Ag2Ga2Sn (P4/mbm, no. 127) by DFT (r2SCAN) -> unscreened Drude plasma energy 7.27 eV, minimum Drude plasma frequency over polarization directions 6.34 eV, first (lowest) plasmon energy 11.84 eV, plasmonic quality factor −ε1/ε2 at 633 nm 2.1, opaque-surface solar absorptance α_sol 14 %, visible light transmission (VLT) through a 10 nm film 17 %
Ge4Sb2Te7 (R-3m) by r2SCAN+rVV10 -> bandgap pressure coefficient αP -176 meV/GPa, calculated band gap volume deformation potential 6.85 eV, calculated derivative of the smallest direct gap with respect to ln V 6.85 eV, bulk modulus of elasticity 38.9 GPa